Q: What does PBE+D3(BJ) give for a 2D form of VSnS4 in P2/m, monoclinic (1-layer)?
A: The total magnetic moment per atom is 0.13 μB/atom.

Task: estimate the PBE result for Bi incorporated on the Nb sublattice (next to 3 C and 2 N) in Nb3VC2N2 in P-6m2, hexagonal (x_Bi = 16.7%) (remark: doubtful).
Answer: net spin magnetisation per cell 0.590 μ_B and largest atomic spin magnetic moment 0.442 μ_B